aqueous [TiF(OH)(H2O)4]²⁺/[TiF(H2O)5]²⁺ couple with H⁺ uptake by r2SCAN-D4/SMD//B3LYP-D4 with no outer waters (remark: the same calculation in ωB97M-V/SMD missed its lab check; the method's mean absolute error on like measurements is 0.26 V) => E°_red (vs. SHE) 0.01 V